Computed values

vdW-DF-C09 run on monoclinic As4Ga3In4P3 (Cm, #8), neutral P(Ga) defect (site 1 of 3), 42-atom simulation cell (remark: doubtful) finished: cell spin magnetic moment = 0.186 Bohr magnetons, maximum site-projected spin moment = 0.045 Bohr magnetons
TM run on orthorhombic Al3InN4 (Amm2, #38), neutral V(Al) defect (site 2 of 2), 32-atom simulation cell finished: cell spin magnetic moment = 3.001 Bohr magnetons, maximum site-projected spin moment = 0.502 Bohr magnetons
optPBE-vdW run on monoclinic F5MnSc (C2/c, #15), neutral Cu(i) defect, 28-atom simulation cell finished: cell spin magnetic moment = 19 Bohr magnetons, maximum site-projected spin moment = 4.578 Bohr magnetons
r2SCAN meta-GGA run on NaBiZr2O6 (R3), Sn substituting for Bi, 1 in 4 (remark: doubtful: the cell isn't fully relaxed) finished: cell spin magnetic moment = 1 Bohr magnetons, maximum site-projected spin moment = 0.220 Bohr magnetons